First-principles data

| Formula | Space group | Method | Remark | Result |
|---|---|---|---|---|
| cubic Mg₃Ga | Pm-3m | DFT-PBEsol | - | DOS within ~0.2 eV of EF 0.389 states/eV per atom; ⟨vF⟩ 10.34 10⁵ m/s; Drude ħω_p (rms average over x, y and z) 8.021 eV; direction-averaged resistivity scaling figure of merit (ρ0λ) 8.675 10⁻¹⁶ Ω m² |
| Lu4NO3 | Pm-3m | DFT (r2SCAN) | - | atomic volume 12.8 Å3/atom |
| trigonal ordered GaTe₀.₇₅Se₀.₂₅ | P3m1 | MACE-MPA-0+D3(BJ) (machine-learned potential) | - | wavenumber of the lowest-lying optical phonon at the Brillouin zone centre (negative if imaginary) 23.44 cm^-1 |
| Sr4PbTe5 | I4/m | MACE-MPA-0 (machine-learned potential) | - | bulk modulus B 36 GPa |
| monoclinic CuTi₂Sb₂P | Cm | r2SCAN+SOC | - | calculated bandgap 0.00 eV |
| cubic BaY₂O₄ | Fd-3m | DFT-PBEsol | - | average electron effective mass 0.45 mₑ |
| Fr2WOCl5 | I4mm | PET-MAD-S 1.6 (machine-learned potential) | - | atomic volume 29.8 Å3/atom |
| HfZrO4 | I-4m2 | DFT (r2SCAN) | doubtful: two programs disagree under PBEsol | distance from hafnium to the furthest atom in its first coordination sphere 2.115 Å |